{"formula": "In2GaP3", "sg": "Imm2", "case": "start: r²SCAN", "xc": "G0W0@r2SCAN", "minimum over k of Ec(k) − Ev(k) in r2SCAN-based G0W0 [eV]": 1.66, "smallest vertical gap minus band gap by single-shot GW on r2SCAN orbitals [eV]": 0.00}